Calculated properties

amorphous SiO2 with 4.1 OH per nm², band of the N-C stretch of CH3 bonded to N (mixed with the C-C stretch of CH3 bonded to C; 2 modes per cell) at the reacting site after the step O-H* + O-Hf(NEtMe)3* → (O)2Hf(NEtMe)2* + HNEtMe (earlier: Hf(NEtMe)4 binds at O-H and loses NEtMe as HNEtMe), 1.5 nm² cell; rev-vdW-DF2 (remark: one small patch, and a learned potential made the glass; the product may have lower forms); mean bond length ⟨r⟩ of the stretching bonds: 1.461 Å
clean Si(111)-2×2 with adatoms, band of the antisymmetric Si-H stretch of SiH2 bonded to Cl and Si (one mode per cell) at the reacting site after the step SiH2Cl2(g) → SiH2Cl* + Cl* (at an adatom and the nearest rest atom (bare Si and bare Si)), 1.5 nm² per periodic cell; rev-vdW-DF2 (remark: the product may have lower forms); mean bond length ⟨r⟩ of the stretching bonds: 1.496 Å